Task: estimate the HSE06 hybrid DFT result for ZnNiRhZr [F-43m].
Answer: theoretical band gap 0.00 eV

Task: estimate the GGA-PBEsol result for TiZrC [P-62m].
Answer: volume 13.0 Å³ per atom